First-principles data

A thin film exposing the (110) face of TiCo₂Si (t ≈ 8 Å, outermost Co atoms replaced with Fe) was studied in DFT-r2SCAN, where its work function φ equals 4.40 eV.
Within DFT-HSE06, a thin film exposing the (110) face of MgTiCuIn (t ≈ 11 Å, outermost In atoms replaced with Ga) (remark: doubtful) is found to have a work function φ of 3.87 eV.
Within DFT (LDA), HfZr₂CN₂(1 1 0) surface (space group I4/mmm) (11.4 Å slab) is found to have a work function φ of 2.95 eV.
Within DFT-r2SCAN, SrPtGa(112̄0) surface (space group P6̄m2) (8.6 Å slab) (remark: doubtful) is found to have a work function φ of 3.34 eV.
The (100) surface of Ag2Zn8Ga (space group C2/m) (13.4 Å film) was studied in r2SCAN+D3(BJ)-ATM, where its work function φ equals 4.16 eV.
Au₂AgZn₄(0001) surface (space group R3̄m) (6.9 Å slab) was studied in r2SCAN+SOC (remark: doubtful), where its work function φ equals 4.16 eV.
IrB(1 0 0) surface (space group Cmcm) (6.0 Å slab) was studied in DFT-r2SCAN, where its work function φ equals 5.00 eV.
EuRhSi₃(1 0 0) surface (space group I4mm) (8.3 Å slab) was studied in DFT-r2SCAN, where its work function φ equals 4.03 eV.
Co₂PtNi₂Al₅(1 1 0) surface (space group P4/mmm) (8.0 Å slab) was studied in vdW-DF2, where its work function φ equals 5.05 eV.
Sc₂Ag₂Al(1 1 0) surface (space group Cmmm) (4.2 Å slab) was studied in DFT-r2SCAN, where its work function φ equals 3.47 eV.
The (001) surface of In6GaBi2 (space group C2/m) (7.9 Å film) was studied in HISS, where its work function φ equals 3.81 eV.
Within BLYP, Ca₃Mg₂In₂(0 0 1) surface (space group Immm) (10.5 Å slab) is found to have a work function φ of 1.31 eV.
RhNi₄(1 0 1) surface (space group I4/mmm) (10.0 Å slab) was studied in r2SCAN+rVV10, where its work function φ equals 4.52 eV.
Within DFT-PBEsol, hcp Au(112̄0) surface (space group P6₃/mmc) (4.3 Å slab) (remark: doubtful) is found to have a work function φ of 5.32 eV. Measurements on Au (phase not stated) find a work function of 5.2 eV (high vacuum, free of Hg or oil contamination).
Within DFT-PBEsol, a thin film exposing the (101̄1) face of MgPd₆Ga₈ (film thickness ~12 Å, plane indexed on the ordered lattice) is found to have a work function φ of 4.53 eV.
Within DFT-r2SCAN, CaAgGa₄(1 1 0) surface (space group C2/m) (10.2 Å slab) (remark: doubtful: the cells may differ in a second way, such as a distortion that only some of them made, so their differences needn't come from the stated change) is found to have a work function φ of 4.09 eV.
Within DFT-HSE06, ZrPd₃(1 0 0) surface (space group I4/mmm) (4.0 Å slab) is found to have a work function φ of 4.32 eV.
CaPtAs(112̄0) surface (space group P6̄m2) (8.4 Å slab) was studied in DFT-r2SCAN, where its work function φ equals 4.09 eV.
Within DFT-PBEsol, Ca₄YSe₅(0 0 1) surface (space group I4/mmm) (14.6 Å slab) is found to have a work function φ of 2.75 eV.
Y₂AuSi₂(1 0 0) surface (space group P4/mbm) (6.8 Å slab) was studied in DFT (LDA), where its work function φ equals 3.09 eV.
Within DFT-HSE06, CaIr₂SiGe(1 0 0) surface (space group P4/nmm) (6.2 Å slab) is found to have a work function φ of 4.07 eV.
Within DFT (LDA), a thin film exposing the (001) face of Ta₃Mo (parent-cubic {332} orientation, thickness of about 11 Å, with replacement of the outermost tantalum by tungsten) is found to have a work function φ of 4.52 eV.
Within DFT-r2SCAN, a neutral Mo vacancy (site 1 of 2) in a sheet of TaMo2S6 (27-atom cell) is found to have a work function φ of 6.01 eV.
Within DFT (LDA), the (110) surface of Pt3Sb2 (space group Ibam) (22.3 Å film) is found to have a work function φ of 4.75 eV.